First-principles data

At the optB88-vdW//r2SCAN+rVV10 level, triethylaluminium adsorbed on a full inhibitor layer of (dimethylamino)trimethylsilane (bound by SiMe3(NMe2) + H* → SiC3H9* + C2H7N; 0.7 per nm²) on SiOCH model surface of methylated a-SiO₂ (2.8 Si-CH₃/nm², 1.4 OH/nm²) (1.45 nm² cell) (remark: not checked against measurements; one patch of a glass that a learned potential made; the slab may have a lower form) shows a molecular adsorption energy (negative if bound) of -0.92 eV.